Computed values

Task: estimate the r²SCAN result for the I_i defect in CaLu2O4 (Pnma, orthorhombic).
Answer: partial atomic volume of a single added I atom 55.7 Å^3 and M_tot(host cell + one I atom) − M_tot(host cell) 1 Bohr magnetons